Within rev-vdW-DF2, AlH2(dmap) adsorbed on Al/Cu-terminated η2-CuAl(001) (axes b < c < a) (dmap: 1-dimethylamino-2-propoxide) is found to have a shortest Al-Cu distance (adsorbate Al, surface Cu) of 2.60 Å, a shortest aluminum-aluminum bond from adsorbate to surface of 2.63 Å, a shortest O-Al distance (adsorbate O, surface Al) of 1.89 Å, a shortest H-Al distance (adsorbate H, surface Al) of 1.74 Å, a longest C–C bond in the adsorbed species of 1.53 Å and an Al–O bond length in the adsorbate of 1.89 Å.